DFT results

Task: estimate the r2SCAN+rVV10 result for the reaction O-H* + NbF5 → O-NbF4* + HF (first ligand exchange) on α-cristobalite SiO2(101) with 4.9 single silanols per nm² (1.63 nm² cell).
Answer: equilibrium length of the product's newly created Nb-O bond 1.84 Å